surface decomposition of SiClF₃* to SiF₃* + Cl* on the Si termination of TaSi₂(101̄2) by RPBE//rev-vdW-DF2 (remark: the reactant is unbound in this method, so this means little) => activation barrier from the adsorbed reactant 0.74 eV
reaction Mo(CH3NCH2)(N(CH3)2)3* → Mo(N(CH3)2)3* + CH3NCH2* on Mo(321) by rev-vdW-DF2 (remark: this method missed its lab check) => activation barrier from the adsorbed reactant 0.32 eV
the reaction SiClCH3* → CH3* + SiCl* on Si-terminated hexagonal MoSi2(10-11) by optB88-vdW//rev-vdW-DF2 (remark: the same calculation in rev-vdW-DF2 missed its lab check) => activation barrier from the adsorbed reactant 1.23 eV
dissociation of adsorbed CH₃OH into adsorbed CH₃O and H on the Al/Co-terminated CoAl(110) surface by RPBE//rev-vdW-DF2 => activation barrier from the adsorbed reactant 0.65 eV, energy of the transition state relative to the gas-phase reactant 0.53 eV
loss of one Cl atom from adsorbed SiCl₂CH₃ to the surface, forming SiClCH₃* and Cl*, on Si-terminated TiSi₂ (C54) (111) by optB88-vdW//rev-vdW-DF2 (remark: the same calculation in rev-vdW-DF2 missed its lab check) => activation barrier from the adsorbed reactant 0.16 eV
surface reaction SiI₂N(CH₃)₂_ads → N(CH₃)₂_ads + SiI₂_ads on NbSi₂(101̄2), Si termination by r²SCAN+rVV10//rev-vdW-DF2 (remark: the same calculation in rev-vdW-DF2 missed its lab check) => activation barrier from the adsorbed reactant 0.54 eV
C5H6(ad) → C5H5(ad) + H(ad) on CoSi₂(111) (Si-terminated) by RPBE//rev-vdW-DF2 (remark: the reactant is unbound in this method, so this means little) => activation barrier from the adsorbed reactant 0.71 eV
H-elimination step SiH₃OCH(CH₂N(CH₃)₂)(CH₃)(ad) → SiH₂OCH(CH₂N(CH₃)₂)(CH₃)(ad) + H(ad) on Cu(111) by rev-vdW-DF2 (remark: this method missed its lab check; it probably has a faster way to split; DFT didn't follow the whole path) => activation barrier from the adsorbed reactant 0.00 eV, energy of the transition state relative to the gas-phase reactant -0.60 eV